First-principles data

Task: estimate the rev-vdW-DF2 result for Os_Mo defect in a free-standing 2H-MoS2 monolayer (remark: such values missed their lab check).
Answer: (2+/1+) CTL above the VBM 0.00 eV, (2+/1+) CTL below the CBM 1.73 eV, (+2/+1) charge transition level relative to the vacuum level -6.16 eV, (1+/0) CTL above the VBM 0.75 eV, (1+/0) CTL below the CBM 0.98 eV and (+1/0) charge transition level relative to the vacuum level -5.42 eV

Task: estimate the transition-state theory on ωB97M-V//r²SCAN+rVV10 result for the reaction O-[C3H9Si]* + Ru(dmpd)2 → O-Ru(dmpd)* + [C3H9Si]dmpd (Ru(dmpd)2 = bis(2,4-dimethylpentadienyl)ruthenium) at a full inhibitor layer of (dimethylamino)trimethylsilane (bound by SiMe3(NMe2) + H* → SiC3H9* + C2H7N; 2.8 per nm²) on a-SiO2 (4.1 OH/nm²) (1.45 nm² supercell, gas pressure 10 Pa) (remark: not checked against measurements; from a constrained structure, not a true saddle; one patch of a glass that a learned potential made; the final products' energy is unknown; the slab has a lower form; with estimated vibrations).
Answer: log10(net TOF / s⁻¹) at 150 °C, without competing reactions -48.6, log10(net TOF / s⁻¹) at 250 °C, without competing reactions -39.6 and log10(net TOF / s⁻¹) at 350 °C, without competing reactions -33.5

Task: estimate the r²SCAN + Boltzmann transport with a constant mean free path result for tetragonal HfCuGe2 (P4/nmm, No. 129) (crystal structure from r2SCAN) (remark: this method missed its lab check).
Answer: Hall carrier concentration n_H at 295 K (from the magnitude of the mean R_H) 1.40 ×10²² cm⁻³ and carrier Hall mobility normalised to a mean free path of 1 nm at 295 K 3.25 cm2/V·s

Task: estimate the HISS result for chlorine substituting for oxygen in amorphous InGaZnO4 (at an O site originally bonded to In at 2.06 Å, Zn at 2.16 Å, In at 2.21 Å, In at 2.24 Å, Fermi level at the conduction band minimum, against ½Cl2 and ½O2) (remark: a learned potential made the glass; not checked against measurements; one site in one model; the ion has left its site, so it's more like an interstitial near a neutral vacancy; includes a lasting rearrangement of the glass).
Answer: E^f (q = -1) 2.45 eV

Q: What does scalar-relativistic LDA give for an isolated neutral Sb–Te atom pair (most stable electronic state found within the spin-unrestricted approach) (remark: unlike r2SCAN's)?
A: The number of unpaired electrons (n_α − n_β) at r = 0.7 Å is 1.

Q: What does r²SCAN+rVV10 give for a surface O atom (bonded to H and 2 Al, and to Ga of the adsorbate; donating 2 H bonds to O; 0.2 Å above the adsorbate-free surface's top heavy atom) beside intact adsorbed GaCl3 on α-Al2O3 (0001) (hydroxylated, bridging OH: 15.3 nm⁻²) (adsorbed at a surface density of 0.73 × 10¹⁴ per cm²)?
A: The bond distance R(O–H) is 0.99 Å, the minimum O–Al bond length is 1.93 Å, the longest O–Al bond is 2.26 Å, the O–Ga(ads) bond length is 1.91 Å and the minimum hydrogen–acceptor distance in hydrogen bonds donated to oxygen is 1.95 Å.

Task: estimate the r²SCAN+rVV10 result for MoO2Cl2 adsorbed on a-HfO2 (6.7 OH/nm²) (1.19 nm² periodic slab model) (remark: one patch of a glass that a learned potential made).
Answer: closest Mo···O contact, Mo of the molecule to O of the surface 2.07 Å, closest O···Hf contact, O of the molecule to Hf of the surface 2.21 Å, closest Cl···H contact, Cl of the molecule to H of the surface 2.14 Å, largest Mo-Cl bond stretch on adsorption 9 % and total Bader charge of the adsorbed molecule -0.22 e

Q: What does ωB97X-D3(BJ) give for gaseous SiF(NH2)⁻ (doublet, anion of: amidofluorosilicon) (remark: the ion is at best metastable)?
A: The distance between Si and F is 1.712 Å, the distance between Si and N is 1.814 Å and the θ(F–Si–N) is 100 deg.

Task: estimate the transition-state theory on optB88-vdW//r²SCAN+rVV10 result for the reaction Hf(NMe2)4 → Hf(NMe2)3* + NMe2* (Hf(NMe2)4 = tetrakis(dimethylamido)hafnium) at a full inhibitor layer of acetic acid (bound by AcOH → C2H3O2* + ½ H2; 7.6 per nm²), less one molecule per cell, on bare Ru(0001) surface (1.57 nm² supercell, gas pressure 10 Pa) (remark: not checked against measurements; a surface atom is drawn up, over an unknown barrier; from a constrained structure, not a true saddle; with estimated vibrations).
Answer: log10 k_fwd (k_fwd in s⁻¹, adsorbed reactant) at 250 °C -38.2

Task: estimate the r²SCAN+rVV10 result for SF6 adsorbed on silicon (100)-(2×1) terminated with one F per dimer atom (molecularly adsorbed at 0.85 per nm²) (remark: at best metastable, as a reacted form is lower in r2SCAN+rVV10).
Answer: Q_Bader(adsorbate), net -0.01 e and adsorption-induced vacuum level shift -0.09 eV

Task: estimate the HSE06 on r²SCAN geometries result for an O atom (bonded to 1 In and 3 Zn at 1.94 to 2.09 Å) in amorphous In-Zn oxide (In:Zn = 1:3) (defect-free, quenched sample 4) (remark: such values missed their lab check; a learned potential made the glass; the sign means little, as η is near 1).
Answer: ¹⁷O C_Q 1.77 MHz

Task: estimate the harmonic transition-state theory on r²SCAN+rVV10//rev-vdW-DF2 result for *COH → *CO + *H on Al3Ta(110) (Al-terminated) (remark: the same calculation in rev-vdW-DF2 missed its lab check on barriers).
Answer: log10 of the forward rate coefficient in s⁻¹ at 200 °C 5.5, log10 of the forward rate coefficient in s⁻¹ at 300 °C 6.8 and log10 of the forward rate coefficient in s⁻¹ at 400 °C 7.8

Q: What does GGA-PBEsol give for TiO2 in the rutile structure with La on 2 of the Ti sites and 1 O site left vacant in 8 formula units ((101) film with in-plane lattice fixed to SnO2, most favorable arrangement found, P1 symmetry, in the ideal rutile frame, one domain, fixed-cell response at 0 K) (remark: the same calculation in r2SCAN+rVV10 missed its lab check; the rutile cell is probably only metastable; the rutile cell is partly reconstructed; for one orientation of the dopants; r2SCAN+rVV10 missed a lab check of how strain shifts anatase's soft mode; undoped rutile TiO2 comes out much too soft)?
A: The field-induced polarization perpendicular to the film at 1 MV/cm, for the softer field polarity is 2.62 μC/cm² and the energy density ∫E dP on charging to 1 MV/cm in the softer of the two out-of-plane directions is 1.31 J/cm³.

Task: estimate the HSE06 on r²SCAN geometries result for an In atom (neighbours O at 2.00, 2.05, 2.08 and 2.14 Å; nearest metal Zn at 2.86 Å; 2.61 Å from the defect) at interstitial H (charge +1; as a hydroxyl; nearest metals In at 2.6 Å, In at 2.7 Å, In at 2.8 Å, Ga at 2.8 Å and In at 3.0 Å) in a-In–Ga–Zn–O with cation ratio In:Ga:Zn = 3:1:1 (remark: such values missed their lab check, which had only other elements; a learned potential made the glass).
Answer: ¹¹⁵In C_Q -319 MHz and electric-field-gradient (EFG) asymmetry η 0.45

Q: What does RPBE//rev-vdW-DF2 give for the reaction CO* → C* + O* on Mo(110) (remark: not checked against measurements)?
A: The reaction energy with each species adsorbed separately is -1.40 eV.

Task: estimate the HSE06 on r²SCAN geometries result for an O atom (neighbours Ga at 1.88 Å (which has 4 O), Zn at 1.96 Å (4 O), In at 2.22 Å (6 O), In at 2.33 Å (5 O); 4.13 Å from the defect) at an O vacancy holding one H (charge 0; as H on metal; the missing O was bonded to 2 In, 1 Ga and 1 Zn; nearest metals Zn at 1.9 Å, Ga at 2.0 Å, In at 2.1 Å, In at 2.2 Å and Ga at 3.7 Å) in a-In–Ga–Zn–O with cation ratio In:Ga:Zn = 3:1:2 (remark: a learned potential made the glass; it may ionize in a larger cell; this form is never the stable one in HSE06).
Answer: s-orbital spin population in the atom's PAW sphere 0.006 electrons and atomic p spin population (PAW sphere) 0.034 electrons